First-principles data

| compound | space group | case | method | remark | elastic strain energy [meV/atom] | average in-plane stress (tensile positive) [GPa] |
|---|---|---|---|---|---|---|
| antiperovskite Ba3SnO | Pm-3m | +2.4% biaxial strain in the (110) plane | PBE0-1/3 | - | 11.33 | 2.147 |
| Mn3Pt4Ni4 | Immm, no. 71 | (001) biaxial strain, ε = -1.5% | SevenNet-l3i5 (machine-learned potential) | not the ground state; doubtful: it relaxed to a cell whose proportions differ from the given one's by over 8% | 4.625 | -3.674 |